DFT results

Y₃PtNi₂ intermetallic (P4/mmm, #123) / HSE06 / bulk modulus 94 GPa
ordered Ba₀.₇₅Ca₀.₂₅Te (Cmmm, #65) / PBEsol / theoretical band gap 1.37 eV
Mg2Sc3AlO8 (R-3m) / HSE06 / theoretical band gap 6.07 eV
Pt₇Pd intermetallic (Fm3̄m, #225) / GFN1-xTB (tight binding) / volume 17.1 Å³ per atom